Computed values

Q: What does MACE-MPA-0 (machine-learned potential) give for CsCl-type HfPd?
A: The vL (polycrystal) is 3.758 km/s, the polycrystalline transverse sound velocity is 1.608 km/s and the elastic Debye temperature θD is 204.9 K.

Task: estimate the SevenNet-0 (machine-learned potential) result for CsNbSe3 in No. 221.
Answer: vL (polycrystal) 3.994 km/s, polycrystalline transverse sound velocity 2.020 km/s and elastic Debye temperature θD 221.1 K